Calculated properties

Calculations on In1 Rh2 Ti1 in P4/mmm, #123 with r²SCAN yield an ε2^inter(0.5 eV) of 31, an ε2^inter(0.75 eV) of 25, an ε2^inter(1 eV) of 19, an ε2^inter(1.25 eV) of 19, an ε2^inter(1.5 eV) of 15 and an ε2^inter(2 eV) of 20.
With r²SCAN, we obtain for Au3 In4 Rh1 Sr2 in P-4m2, #115 an ε2^inter(3 eV) of 6.6 and an ε2^inter(5 eV) of 4.8.
With r²SCAN, we obtain for Au5 Pt1 in Cmmm, #65 an ε2^inter(3 eV) of 9.3 and an ε2^inter(5 eV) of 5.1.
Calculations on Au3TiTe4 in P-43m with r²SCAN+rVV10 yield an ε2^inter(3 eV) of 5.9 and an ε2^inter(5 eV) of 5.3.